First-principles data

We ran PBEsol ΔSCF on r2SCAN+rVV10 geometries on a surface Hf atom (bonded to 3 O and 4 F, and to S of the adsorbate; 2.1 Å below the adsorbate-free surface's top heavy atom) beside intact adsorbed H2S on HfO2(-111) (monoclinic, fluorinated, F coverage 18.3 nm⁻²) (adsorption density 0.76 nm⁻²) (remark: its lab check passed, but had no case like this; the surface is metastable, as it has a lower form; its calibration, in a metal, may not carry over; a bond of the surface opens; less sure for a transition metal in a compound) and found that its core-level Hf 4f7/2 binding energy (from the vacuum level of the adsorbate-free surface, calibrated to one measured line) is 24.21 eV.